Calculated properties

Formula	Space group	Case	Functional	Formation energy [eV]
La10Bi8O27	P1	neutral Bi vacancy, Bi-rich	DFT (r2SCAN)	4.42
PtGeTe	P213	neutral Te vacancy, in the tellurium-rich limit	r2SCAN+rVV10	3.19